Formula & Space group & System & Method & Density of states within about 0.4 eV of the Fermi level [states/eV per atom] \\
\hline
monoclinic TiWS3Se & Cm & - & PBE+D3(BJ) & 0.527 \\
trigonal Sn6Cu5Au & P-3m1 & +3% biaxial strain in the (10-10) plane & revPBE & 0.338 \\